Computed values

As measured, unstrained AlN (hexagonal, P63mc) has a = 3.11, c = 4.979 Å. As measured, unstrained AlN (wurtzite, P63mc) has a density of 3.26 g/cm³ (300 K). PBEsol predicts that aluminum nitride (AlN) (+2% isotropic strain within the (0001) plane) has an a-axis lattice constant of 3.183 Å, a unit-cell parameter c of 4.930 Å, a calculated density of 3.146 g/cm³, an average nearest-neighbor distance of 1.914 Å, a d_min(N–first shell) of 1.914 Å and a longest N–X distance (X = first-shell neighbor) of 1.919 Å.